vdW-DF gives an iron substitutional on manganese in orthorhombic SrCaMnSe3 in Cmcm, No. 63 (1 out of 6) (remark: not the ground state) a computed largest eigenvalue gap in the neighborhood of the Fermi level of 0.321 eV and a computed HOMO-LUMO gap of 0.321 eV.
DFT-HSE06 gives Y2Sc4InN7 in C2/m a computed largest eigenvalue gap in the neighborhood of the Fermi level of 1.527 eV and a computed HOMO-LUMO gap of 1.527 eV.
SCAN gives orthorhombic SnSi3Ge4 in Fmm2, No. 42 a computed largest eigenvalue gap in the neighborhood of the Fermi level of 0.676 eV and a computed HOMO-LUMO gap of 0.676 eV.
DFT-HSE06 gives Pb substituting for Si in LiScNiSi in F-43m (1 in 8) a computed largest eigenvalue gap in the neighborhood of the Fermi level of 0.830 eV and a computed HOMO-LUMO gap of 0.830 eV.
DFT-r2SCAN gives neutral mercury on the zirconium site in rhombohedral ZrHgS2 in R-3m, No. 166 (28-atom simulation cell) a computed largest eigenvalue gap in the neighborhood of the Fermi level of 0.520 eV and a computed HOMO-LUMO gap of 0.520 eV.
AM05 predicts that SnGe4S2Te3 in Cm has a computed largest eigenvalue gap in the neighborhood of the Fermi level of 0.317 eV and a computed HOMO-LUMO gap of 0.317 eV.
r2SCAN+D4 gives neutral sulfur on the selenium site (site 3 of 3) in orthorhombic In4Se3S in Pmm2, No. 25 (32-atom simulation cell) a computed largest eigenvalue gap in the neighborhood of the Fermi level of 0.939 eV and a computed HOMO-LUMO gap of 0.939 eV.
DFT-HSE06 predicts that an iridium substitutional on cadmium in ilmenite CdSnO3 (1 out of 8) has a computed largest eigenvalue gap in the neighborhood of the Fermi level of 1.341 eV and a computed HOMO-LUMO gap of 0.000 eV. Measurements on undoped CdSnO3 (ilmenite, R-3) find a band gap of 3.07 eV.
DFT-HSE06 gives an aluminum substitutional on mercury in tetragonal Cs2CrHg2Br4 in I4/mmm, No. 139 (1 out of 8) (remark: doubtful) a computed largest eigenvalue gap in the neighborhood of the Fermi level of 0.487 eV and a computed HOMO-LUMO gap of 0.487 eV.
DFT-HSE06 predicts that the neutral helium interstitial in monoclinic HfVSi2O7 in C2, No. 5 (33-atom simulation cell) has a computed largest eigenvalue gap in the neighborhood of the Fermi level of 3.575 eV, a computed HOMO-LUMO gap of 3.575 eV, a total magnetic moment per cell of 9 μB and a largest local spin magnetic moment μ_spin of 2.438 μB.
v2-sregTM gives the neutral phosphorus vacancy (site 3 of 4) in orthorhombic Al4P3As in Amm2, No. 38 (32-atom simulation cell) (remark: doubtful: the k-mesh, or the interpolation on it, may be too coarse) a computed largest eigenvalue gap in the neighborhood of the Fermi level of 0.799 eV.
DFT (LDA) gives tetragonal LaSi2TaO8 in I-4, No. 82 a computed largest eigenvalue gap in the neighborhood of the Fermi level of 3.052 eV and a computed HOMO-LUMO gap of 3.052 eV.